BAlAsSb (Pmm2, no. 25)
functional: DFT-PBEsol
bulk modulus: 81 GPa

SnSiO4 (P-3m1, no. 164)
functional: SevenNet-l3i5 (machine-learned potential)
formation energy: -1.84 eV per atom